Calculated properties

* orthorhombic CoTaSi2 (Pmmm): PET-OMat-S (machine-learned potential) VRH shear modulus G 41.08 GPa, Hill Young's modulus E_H 114.3 GPa, ν (Hill average) 0.392, v_L (polycrystal) 5.008 km/s, polycrystalline shear wave velocity 2.112 km/s, Debye temperature Θ_D from the average sound velocity 299.8 K
* trigonal Al3As2Sb (P3m1): PBEsol VRH shear modulus G 34.81 GPa, Hill Young's modulus E_H 88.44 GPa, elastic tensor component C11 116.4 GPa, elastic tensor component C12 40.15 GPa, elastic tensor component C13 34.50 GPa
* orthorhombic Ti3NbO8 (Immm): SevenNet-l3i5 (machine-learned potential) VRH shear modulus G 89.79 GPa, Hill Young's modulus E_H 235.4 GPa
* hexagonal ordered Sn0.5Ge0.5 (P6_3mc): PBE VRH shear modulus G 29.76 GPa, Hill Young's modulus E_H 73.65 GPa, elastic tensor component C11 90.25 GPa, elastic tensor component C12 29.40 GPa, elastic tensor component C13 19.38 GPa, elastic tensor component C33 104.1 GPa